Simulation summary

Within PBE+D3(BJ), a sheet of WMoTe4 [Cm] (2 layers) (remark: doubtful) is found to have an electron affinity of 3.76 eV. Within HSE06@PBE, the (110) surface of zinc-blende AlP [F-43m] (11.7 Å film) is found to have an electron affinity of 4.18 eV. Within LDA, a 2D slab of ScGe2SbSe5 [P3m1] (1 monolayer) (remark: doubtful) is found to have an electron affinity of 5.67 eV. Within rev-vdW-DF2, a sheet of MgCl2 [Pmma] (3 layers) is found to have an electron affinity of 3.41 eV. Within HSE06@PBE, the (010) surface plane of Ga2S2Se [Cc] (thickness t = 13.1 Å) is found to have an electron affinity of 4.23 eV. Within PBE+D3(BJ), a 2D slab of β-GaSe (2-layer-thick film) is found to have an electron affinity of 3.95 eV. As measured, GaSe (phase not stated) has an electron affinity of 3.35 eV. Within HSE06@PBE, the (110) surface plane of zinc-blende SiC (4.6 Å layer with hydrogen surface passivation) is found to have an electron affinity of 2.14 eV. A (010)-cut slab of InSc2Y3N6 (film thickness ca. 7 Å, Miller indices {110} in the underlying tetragonal lattice, La substitution at the outermost Y positions) was studied in GGA-PBEsol, where its electron affinity equals 1.65 eV. The (010) surface plane of PbMgS2 [Pmmn] (thickness t = 8.5 Å) was studied in GGA-PBEsol, where its electron affinity equals 3.21 eV. The (100) surface plane of TiSiO4 [Cmmm] (thickness t = 15.6 Å) was studied in HSE03, where its electron affinity equals 6.26 eV. A 2D slab of MoWSe2Te2 [Pmn21] (1 monolayer) was studied in r2SCAN+rVV10 (remark: doubtful), where its electron affinity equals 4.65 eV. Within LDA, the (001) surface of InGaAlN3 [P21] (14.6 Å film) is found to have an electron affinity of 4.65 eV. Within PBE0@PBE, the (001) surface plane of MgGeO2 [Pnma] (thickness t = 15.1 Å) is found to have an electron affinity of 3.12 eV. Within GGA-PBE, the (110) surface of InGaP2 [Pmn21] (10.7 Å film) is found to have an electron affinity of 3.46 eV. Within HSE, the (11-20) surface plane of ordered Sn0.5Ge0.25Si0.25 [R3m] (8.6 Å layer with hydrogen surface passivation) is found to have an electron affinity of 3.26 eV. Within PBE+D3(BJ), the (11-20) surface plane of Cd4CsP3 [R-3m] (thickness t = 6.5 Å) is found to have an electron affinity of 3.46 eV. The (100) surface plane of Cs2FI [P4/mbm] (thickness t = 17.4 Å) was studied in HSE, where its electron affinity equals 0.77 eV. The (110) surface plane of ordered Ba0.5Sr0.5Si2 [C2221] (thickness t = 13.3 Å) was studied in r²SCAN, where its electron affinity equals 3.27 eV. Within GGA-PBEsol, the (0001) surface plane of hexagonal Gd2O3 (thickness t = 17.5 Å) is found to have an electron affinity of 2.85 eV. In the lab, Gd2O3 (Ia-3) shows an electron affinity of 2.5 eV. Within LDA, a 2D slab of ZnTa2S4 [P-3m1] (1 monolayer) is found to have an electron affinity of 5.51 eV. Within PBE+D3(BJ), a 2D slab of Bi2Sb2S3Te3 [Cm] (2-layer-thick film) is found to have an electron affinity of 4.62 eV. Within r2SCAN+D3(BJ), a 2D slab of ordered In0.75Ga0.25Se (remark: doubtful) is found to have an electron affinity of 4.43 eV. A sheet of Sb2Te3 [Pnma] (2 layers) was studied in r2SCAN+D4, where its electron affinity equals 4.05 eV. The (11-20) surface plane of CuPt-ordered GaP0.5As0.5 (thickness t = 4.0 Å) was studied in HSE06@PBE, where its electron affinity equals 3.39 eV.